clean C54-TiSi2(001), Cl atom (in Cl2Sn; bonded to Sn, and to Ti of the surface; one of 2 alike) of reacted SnCl4 (split into Cl2Sn (on Si and Ti) and 2 × Cl (on Ti)), surface coverage 0.64 nm⁻² / r2SCAN+rVV10 (remark: the thin slab distorts; the surface is metastable, as it has a lower form; other products may be lower) / Cl–Sn bond length: 2.81 Å / r(Cl_ads–Ti_surf): 2.34 Å / height relative to the topmost heavy atom of the surface before adsorption: 2.3 Å